First-principles data

[PBEsol] HgMg3S2Se2 (P3m1), (11-20) surface, 6.2 Å film: electron affinity = 3.83 eV